DFT results

With r²SCAN, we obtain for Cu at the Σ17 (530)[001] symmetric tilt boundary in bcc Mo (Mo substitutional site, 0.5 Å off the boundary plane, 1 solute/0.87 nm²) (remark: this method missed its lab check) a solute binding energy relative to a substitutional site in bulk Mo, negative if bound of -0.93 eV.